Simulation summary

[rev-vdW-DF2] dissociation of adsorbed SiBr2Cl to adsorbed SiBrCl and Br on Sc/Si-terminated ScSi(010) (unit cell with c < a < b) (remark: the saddle has no imaginary mode on a rigid slab; the barrier may be too low, as DFT didn't follow the whole path): length of the breaking Si-Br bond in the transition state = 2.83 Å, net Bader charge of the adsorbate at the transition state = -1.18 e, ZPE correction to the forward barrier = -0.01 eV
[rev-vdW-DF2] surface reaction SiH3Br* → SiH3* + Br* over ZrSi2(021), Si-terminated, axes c < a < b: length of the breaking Si-Br bond in the transition state = 2.50 Å, abs(ν_imag) at the TS, rigid slab = 66 1/cm, net Bader charge of the adsorbate at the transition state = -0.31 e, ZPE correction to the forward barrier = -0.03 eV